{"formula": "initially bare TiN(100), then modified (N replaced by 3 Cl: 2.8 per nm²)", "case": "recoil ejection of N from the surface, kick along the outward normal to the N atom, which has 4 N-Ti bonds to the surface and lies 2.65 Å below the highest atom, 0.71 nm² cell at 0 K", "xc": "r2SCAN molecular dynamics", "remark": "not checked against measurements", "outward kinetic energy left to the N once it has escaped (estimated after a recoil of 11.79 eV) [eV]": 0.98}